According to DFT (PBE), W6C5 (C2/m) has an average DOS within approximately ±0.4 eV of the Fermi level of 0.350 states/eV per atom.
At the HSE06 hybrid DFT level, platinum monosulfide (PtS) (P4_2/m) shows a calculated bandgap energy of 1.20 eV. When PtS (P42/mmc) is measured, the band gap is 0.64 eV (thermal gap).
According to DFT (PBEsol), PbLaFe2O6 (R32) has an average DOS within approximately ±0.2 eV of the Fermi level of 0.357 states/eV per atom, a spin polarization ratio near the Fermi energy of -51.56 % and a highest spin magnetic moment among all atomic sites of 2.523 Bohr magnetons.
At the GFN1-xTB (tight binding) level, Co4GeSi3 (R3) (-3.6% biaxial strain in the (10-10) plane) shows an atomic volume of 11.2 Å³/atom.